Within PET-OMat-S+D3(BJ) (machine-learned potential), BaInSb (space group Cmc21, orthorhombic) is found to have an average volume per atom of 37.2 Å3/atom.
Rh3Ga2Al (space group P4/mmm) was studied in AM05, where its average volume per atom equals 13.3 Å3/atom.
Within PBEsol, ZrAu4 (space group I4/m, tetragonal) is found to have an average volume per atom of 17.5 Å3/atom.
Within HSE06, Ta2Si3C5 (space group P3m1) is found to have an average volume per atom of 11.8 Å3/atom.
Within rev-vdW-DF2, PdNiCuSn (space group I-4m2, tetragonal) is found to have an average volume per atom of 14.4 Å3/atom.
Ba2Ga2TaNbO10 (space group P-1, triclinic) was studied in PBEsol, where its average volume per atom equals 14.3 Å3/atom.
Within r2SCAN, ZrVLi (space group P4/nmm, tetragonal) (under an applied pressure of 2.5 GPa) is found to have an average volume per atom of 17.9 Å3/atom.
Ta2Nb2Pt (space group Cm, monoclinic) (uniaxial strain ∥ [010]: +3.6%) was studied in BEEF-vdW, where its average volume per atom equals 17.9 Å3/atom.